DFT results

- Sr2PtH4 (space group I4/mmm), -1% biaxial strain in the (001) plane: LDA+SOC lowest q = 0 optical phonon frequency ν_opt (minus sign if imaginary) 93.33 1/cm
- Pt7Te (space group Fm-3m): GFN1-xTB (tight binding) (remark: without LO-TO splitting) highest Γ-point phonon frequency 164 1/cm
- Ba2Cd6BiSb (space group Amm2): vdW-DF2 formation enthalpy -0.5 eV per atom
- La2Ti4Pd3Rh (space group Amm2): optB88-vdW (remark: doubtful: it includes the strain energy of another functional's geometry) energy relative to the composition-weighted average of LaTi2Rh2 and LaTi2Pd2 in their I4/mmm forms -11.80 meV/atom
- AgTlI2 (space group I4/mcm): r2SCAN meta-GGA (remark: without LO-TO splitting) highest Γ-point phonon frequency 127 1/cm
- Nb8Au (space group I4/mmm): DFT (PBEsol) (remark: without LO-TO splitting) highest Γ-point phonon frequency 235 1/cm
- Mg4OTe3 (space group R3m): r2SCAN meta-GGA electron effective mass m* 0.27 mₑ
- KLiBe2As2 (space group P-3m1): DFT (PBEsol) hole eff. mass (directional harmonic avg.) 0.348 mₑ, Voigt–Reuss–Hill shear modulus 29.73 GPa, E_VRH 70.52 GPa, stiffness matrix element C11 153.2 GPa, stiffness matrix element C12 30.19 GPa
- Nb2Ni2SiGe (space group Imma): DFT (PBEsol) volume per atom 14 Å³/atom
- CdZn3SeTe3 (space group Amm2): DFT-LDA volume per atom 27 Å³/atom
- MgCdHg4Te6 (space group P3m1), biaxial ε∥ = +1.5%, (0001) plane: MN15 calculated Eg^dir 1.048 eV
- CsNaS2 (space group Imm2): HSE06 hybrid DFT calculated Eg 2.6 eV